Calculated properties

At the r2SCAN level, orthorhombic ZnAlF5·2H2O in No. 74 shows an elastic constant C44 of 41.1 GPa, an elastic constant C55 of 43.3 GPa and an elastic constant C66 of 45.9 GPa.

At the r2SCAN+rVV10 level, C14H21NO4 in P-1 shows an elastic constant C11 of 14.4 GPa, an elastic constant C12 of 10.3 GPa, an elastic constant C13 of 7.7 GPa, an elastic constant C22 of 23.0 GPa, an elastic constant C23 of 8.8 GPa and an elastic constant C33 of 18.8 GPa.

At the r2SCAN level, orthorhombic ZnIrSc3 in No. 63 shows an elastic constant C44 of 60.5 GPa, an elastic constant C55 of 40.3 GPa and an elastic constant C66 of 59.4 GPa.

According to r2SCAN+rVV10, BaCuS3 in P21 has an elastic constant C46 of -4.5 GPa.

At the r2SCAN level, monoclinic GaScSi in No. 12 shows an elastic constant C11 of 191 GPa, an elastic constant C12 of 59.7 GPa, an elastic constant C13 of 34.4 GPa, an elastic constant C22 of 176 GPa, an elastic constant C23 of 77.3 GPa and an elastic constant C33 of 172 GPa.

According to r2SCAN, rhombohedral Sc4S in No. 166 has an elastic constant C11 of 131 GPa, an elastic constant C12 of 33.9 GPa, an elastic constant C13 of 30.2 GPa, an elastic constant C33 of 138 GPa, an elastic constant C44 of 28.5 GPa and an elastic constant C14 of -17.5 GPa.

At the r2SCAN level, trigonal Nb6Mg3O11 in No. 164 shows an elastic constant C11 of 340 GPa, an elastic constant C12 of 134 GPa, an elastic constant C13 of 123 GPa, an elastic constant C33 of 336 GPa, an elastic constant C44 of 82.1 GPa and an elastic constant C14 of 4.8 GPa.

At the r2SCAN level, orthorhombic ZnCaSrAsP in No. 36 shows an elastic constant C44 of 32.3 GPa, an elastic constant C55 of 40.9 GPa and an elastic constant C66 of 46.1 GPa.

According to r2SCAN, orthorhombic AuYOTe in No. 67 has an elastic constant C44 of 20.7 GPa, an elastic constant C55 of 39.6 GPa and an elastic constant C66 of 43.8 GPa.

At the r2SCAN level, Ag2Au2Ga3 in C2/m shows an elastic constant C46 of -0.4 GPa.

According to r2SCAN, orthorhombic Cr2NbP in No. 63 has an elastic constant C11 of 223 GPa, an elastic constant C12 of 92.0 GPa, an elastic constant C13 of 119 GPa, an elastic constant C22 of 306 GPa, an elastic constant C23 of 83.7 GPa and an elastic constant C33 of 230 GPa.

At the r2SCAN+rVV10 level, monoclinic C3H5N3S in No. 14 shows an elastic constant C46 of 2.5 GPa.

At the r2SCAN level, hexagonal In3IrRh2Y3 in No. 189 shows an elastic constant C11 of 153 GPa, an elastic constant C12 of 95.7 GPa, an elastic constant C13 of 91.1 GPa, an elastic constant C33 of 133 GPa and an elastic constant C44 of 45.6 GPa.

According to r2SCAN+rVV10, orthorhombic ordered CdTe0.75S0.25 in No. 25 has an elastic constant C11 of 70.3 GPa, an elastic constant C12 of 28.3 GPa, an elastic constant C13 of 40.7 GPa, an elastic constant C22 of 71.9 GPa, an elastic constant C23 of 40.9 GPa and an elastic constant C33 of 55.6 GPa.

According to r2SCAN, tetragonal AlZn2Ag3 in No. 123 has an elastic constant C11 of 120 GPa, an elastic constant C12 of 107 GPa, an elastic constant C13 of 104 GPa, an elastic constant C33 of 121 GPa, an elastic constant C44 of 67.0 GPa and an elastic constant C66 of 70.3 GPa.

According to r2SCAN+rVV10, triclinic InPSe2S2 in No. 1 has an elastic constant C11 of 41.3 GPa, an elastic constant C12 of 8.5 GPa, an elastic constant C13 of 23.3 GPa, an elastic constant C22 of 40.3 GPa, an elastic constant C23 of 23.9 GPa and an elastic constant C33 of 36.5 GPa.